With DFT-PBE, we obtain for ScInGaN3 (I4mm) a conduction-band effective mass of 0.12 m₀.
With DFT-PBEsol, we obtain for Pt3ZnO6 (Cmmm) (uniaxial strain ∥ [100]: +1%) (remark: doubtful) a conduction-band effective mass of 0.63 m₀.
With WC, we obtain for Ca2BiCl (P3m1) a conduction-band effective mass of 0.24 m₀.
With vdW-DF-cx, we obtain for ordered CuIn0.75Al0.25O2 (C2/m) ((001)-plane biaxial strain: +1.5%) a conduction-band effective mass of 0.46 m₀.
With DFT-r2SCAN, we obtain for MgCdZnSe3 (P3m1) a conduction-band effective mass of 0.14 m₀.
Calculations on MnSiCO (Cm) with DFT-PBE yield a conduction-band effective mass of 1.67 m₀.
Calculations on ordered ZnGe0.5Si0.5N2 (P2_1) with DFT-r2SCAN yield a conduction-band effective mass of 0.27 m₀.
With DFT-r2SCAN, we obtain for Sb3GaAs4 (R3m) a conduction-band effective mass of 0.51 m₀.
Calculations on Li2HgSiTe4 (I-42m) with PBE+D3 (remark: doubtful) yield a conduction-band effective mass of 0.12 m₀.
Calculations on Sr2PbTiO6 (P4mm) (under +4.5% shear between [110] and [001]) with DFT (LDA) (remark: doubtful: it relaxed to a cell whose proportions differ from the given one's by over 8%) yield a conduction-band effective mass of 0.32 m₀.
With DFT (LDA), we obtain for Mo3WS8 (Pmm2) (remark: doubtful) a conduction-band effective mass of 0.68 m₀.
With DFT-PBEsol, we obtain for ordered AlAs0.5Sb0.5 (R3m) a conduction-band effective mass of 0.11 m₀.
With RPBE, we obtain for ordered W0.5Mo0.5Se0.5Te1.5 (P-3m1) a conduction-band effective mass of 0.52 m₀.
Calculations on InGaAl2O6 (R3) (-3.6% biaxial strain in the (10-10) plane, other dimensions held) with DFT (LDA) yield a conduction-band effective mass of 0.36 m₀.
Calculations on ordered W0.5Mo0.5Te2 (P-6m2) with rev-vdW-DF2 yield a conduction-band effective mass of 0.47 m₀.
With DFT-PBEsol, we obtain for CaZnO2 (R-3m) a conduction-band effective mass of 0.33 m₀.
Calculations on ZrSiC2 (P6_3mc) with DFT-PBEsol yield a conduction-band effective mass of 0.45 m₀.
With rSCAN, we obtain for TiSi3O8 (P-4m2) (with the lattice vectors of GeSi3O8) (remark: doubtful) a conduction-band effective mass of 3.55 m₀.
Calculations on cubic SnO2 (Pa-3) ((111)-plane biaxial strain: -2%) with DFT-PBEsol yield a conduction-band effective mass of 0.10 m₀. Experimentally, unstrained SnO2 (P42/mnm) has an electron mass of 0.3 m_e (density-of-states).
Calculations on Pb2TiSnO6 (Pmm2) ((001)-plane biaxial strain: +0.75%) with DFT-PBEsol yield a conduction-band effective mass of 0.57 m₀.
Calculations on a two-dimensional structure of HfSnSeS3 (uniaxial strain of +0.8% in the sheet plane, transverse to the shortest primitive vector) with DFT-PBE (remark: doubtful: the gap is so narrow that the bands may be inverted) yield a conduction-band effective mass of 0.35 m₀.
With revPBE, we obtain for ZrGeSi2O8 (C2) a conduction-band effective mass of 0.83 m₀.
With DFT-PBE, we obtain for Pb2HgSTe2 (P3m1) a conduction-band effective mass of 0.11 m₀.
With DFT-PBE, we obtain for SbP4TaO10 (Pc) ((010)-plane biaxial strain: -1.5%) a conduction-band effective mass of 2.01 m₀.